Compound & Symmetry & Case & Method & Remark & Result \\
\hline
amorphous Ga-Zn oxide (Ga:Zn = 1:2) & - & Zn atom (bonded to 4 O at 1.89 to 2.12 Å), defect-free, quenched sample 7 & LAK on r2SCAN geometries & such values missed their lab check; a learned potential made the glass & C_Q (e²qQ/h) of ⁶⁷Zn 21.4 MHz \\
In-Ga-Zn oxide (amorphous, 5:1:3 metal atomic ratio) & - & H atom (neighbours Zn at 1.63 Å (which has 3 O), Zn at 1.77 Å (4 O); nearest O at 2.71 and 2.71 Å) at an O vacancy holding one H (charge 0; as H on metal; the missing O was bonded to 2 In and 2 Zn; nearest metals Zn at 2.0 Å, In at 2.1 Å, In at 2.1 Å, Zn at 3.2 Å and Zn at 3.5 Å) & HSE06 on r2SCAN geometries & not checked against measurements; a learned potential made the glass; it may ionize in a larger cell; this form is never the stable one in HSE06 & Fermi contact term of the ¹H hyperfine interaction 56.5 MHz; ¹H hyperfine interaction along the principal axis of weakest coupling 54.0 MHz; middle eigenvalue of the ¹H hyperfine matrix (ordered by magnitude) 54.3 MHz; largest-magnitude principal value of the ¹H hyperfine tensor 61.4 MHz \\
H2O* → OH* + H* on Ir(111) precovered with 2.9 PF3/nm² & - & 1.03 nm² cell & harmonic transition-state theory on rev-vdW-DF2 & this method missed its lab check on clean surfaces' barriers; any barrier to entering the layer is left out & log10(s_r) at 300 °C, with s_r the reactive sticking coefficient without blocking by the layer -4.7 \\
bare Ru(0001) & - & band of the W-F stretch of F bonded to Ru and W (2 modes per cell) at the reacting site after the step WF4* → WF3* + F* (earlier: WF6 dissociates at its bond to F, then the fragment gives F to the face), 1.0 nm² cell & rev-vdW-DF2 & the product may have lower forms & average length of the bonds undergoing the stretching vibration 1.969 Å \\
Rh & Fm-3m & Bi diffusion by exchange with a vacancy, on Rh's site, paired with a vacancy of Rh & PBEsol on r2SCAN geometries & the same calculation in r2SCAN missed its lab check on differences between solutes & activation energy of diffusion with equilibrium vacancies 3.57 eV; E_a for diffusion at constant c_v 1.40 eV \\
c-Si & - & Se–As complex (Se_Si–As_Si), charge 0, spin 1/2, about C3v symmetry, nucleus: As with 3 Si at 2.38 Å, part of the defect, 4.05 Å from the atom with the most spin & r2SCAN on HSE06 geometries & probably depends on the cell's size & ⁷⁵As NQCC -95.5 MHz; N↑ − N↓ in the atom's Voronoi cell 0.006 electrons \\
bond cleavage in adsorbed AlH2(N(CH3)3) yielding the adsorbates AlH2 and N(CH3)3 on aluminum-terminated NiAl(100) & - & - & rev-vdW-DF2 & this method missed its lab check; only an estimate, as no saddle converged & energy barrier for the surface reaction from the adsorbed initial state 0.89 eV \\
gas-phase abstraction Ni(Me-amd)2 + H → Ni(CH3NC(CH3)NCH2)(Me-amd) + H2 & - & Me-amd: N,N'-dimethylacetamidinate & ωB97X-D3(BJ) & - & C–H bond distance (reacting bond, first reactant) 1.11 Å; Mayer bond order (MBO) of the reactive C–H bond in the first reactant 0.95; Hirshfeld charge q_Ni in reactant 1 0.18 e; C Hirshfeld charge (reaction site, first reactant) -0.07 e \\
fluorinated monoclinic HfO2(-111) surface (18.3 F/nm²) & - & surface Hf atom (bonded to 3 O and 4 F, and to F of the adsorbate; 2.1 Å below the adsorbate-free surface's top heavy atom) beside intact adsorbed XeF2, coverage 0.76 per nm² & r2SCAN ΔSCF on r2SCAN+rVV10 geometries & its lab check passed, but had no case like this; the surface is metastable, as it has a lower form; a bond of the surface opens; less sure for a transition metal in a compound & hafnium 4f7/2 core-electron binding energy shift (ΔCEBE) from the same level in the substrate 1.05 eV; Hf 4f7/2 initial-state shift vs. the substrate line 0.79 eV; final-state contribution to the Hf 4f7/2 core-level shift relative to the substrate peak 0.26 eV \\
Ge & Fd-3m & Cr substituting for Ge at the 30° Shockley partial, Burgers vector 1/6⟨112⟩, line along ⟨110⟩, glide plane (111), core structure: glide set, with its core atoms paired along the line, one defect per 16.1 Å of line & r²SCAN & this method missed its lab check in Si & defect–dislocation binding energy for q = -1, positive for attraction 0.79 eV \\
thermal ALD of ZrAl3 on Al-terminated D023-ZrAl3(110) from Zr(CH3O)(MeCp)2(CH3), then Al(CH3)3, then H2 & - & doses: 10 Pa for 2 s then 100 Pa for 10 s then 100 Pa for 10 s, with 5 s purges & a mean-field microkinetic model on optB88-vdW//rev-vdW-DF2 (worse than guessing on published processes) & this model missed its lab check; the model has no sink for the precursor's carbon, so any that stays limits growth; no growth of ZrAl3, with solid ZrC favoured; that may be false, as this functional puts deposition too far uphill & net Al GPC at 100 °C -0.019 atoms/nm²; net Zr GPC at 100 °C 0.00 atoms/nm²; net Al GPC at 200 °C -0.067 atoms/nm²; net Zr GPC at 200 °C 0.00 atoms/nm² \\
the aqueous cleavage of the Si-H bond of Si(SiH3)2(OH)-H (a cluster model of silicon) by OH⁻ with N(CH3)4⁺ & - & 3 further explicit waters, etchant at 1 mol/L, its parts already together, associative path & LC-ωPBE-D3(BJ)/SMD//B3LYP-D4 & this method missed its lab check; in ωB97M-V/SMD it lies below a neighboring minimum, so is no barrier from that side & ΔG(TS3, H transfer) vs. separated reactants at 25 °C 16.2 kJ/mol \\